r²SCAN predicts that Pt incorporated on the Hf sublattice in ordered Hf₀.₅Zr₀.₅O₂ (Pc, no. 7) (polar orthorhombic phase, alternating Hf/Zr (001) layers, charge state -4) (remark: such values missed their lab check) has an initial-state O 1s core-level binding energy shift relative to pristine bulk for an atom 2.2 Å from the defect center (3rd highest value among 3 inequivalent site types at that distance) of -0.92 eV, an initial-state ΔE_B(O 1s) w.r.t. perfect crystal (one atom at r = 2.2 Å from defect center, 2nd highest value of 3 site types at this r) of -0.19 eV, an initial-state O 1s ΔBE referenced to the defect-free host (1 atom, distance to defect center 2.2 Å, algebraic maximum over 3 nonequivalent sites at that distance) of 0.05 eV, an initial-state O 1s core-level shift ΔE_B with respect to the perfect crystal for the atom at 2.5 Å from the defect centre of -1.16 eV, an initial-state O 1s core-level shift ΔE_B with respect to the perfect crystal for the atom at 2.6 Å from the defect centre of -1.18 eV and an initial-state O 1s core-level shift ΔE_B with respect to the perfect crystal for the atom at 2.7 Å from the defect centre of -1.06 eV.